DFT results

crystal & symmetry & system & method & remark & defect formation energy [eV] \\
\hline
monoclinic ordered Ga0.6Al0.4As0.4Sb0.6 & Cm & Sb_Al^0 defect (next to 4 Sb), 30-atom supercell, elemental reference states & PBE+D3(BJ) & doubtful: it includes the strain energy of another functional's geometry & 1.85 \\